Calculated properties

crystal, symmetry, method, formation energy [eV/atom]
WSCl4, P-1, r2SCAN+D3(BJ)-ATM, -1.04
Rb2SrO2, P-3m1, SevenNet-l3i5 (machine-learned potential), -1.63